{"formula": "NiCo2FeB4", "sg": "Amm2", "case": "+2.4% uniaxial strain parallel to [001]", "xc": "PBEsol", "longest Fe–neighbour distance in the first coordination sphere [Å]": 2.108, "mean transverse normal strain [%]": -0.744}
{"formula": "Sn2ScKO6", "sg": "Amm2", "xc": "GLLB-SC", "calculated direct gap E_g,dir [eV]": 4.150}
{"formula": "NaCl-type lanthanum nitride", "case": "+1.2% uniaxial strain parallel to [001]", "xc": "LDA", "strain energy [meV per atom]": 1.277, "stress along the uniaxial loading direction (positive for tension) [GPa]": 2.133}
{"formula": "TaWMo3P5", "sg": "P3m1", "case": "-1.6% biaxial strain in the (10-10) plane", "xc": "PET-MAD-S 1.6 (machine-learned potential)", "strain energy [meV per atom]": 10.07, "mean in-plane stress σ_∥ (positive = tensile) [GPa]": -7.056}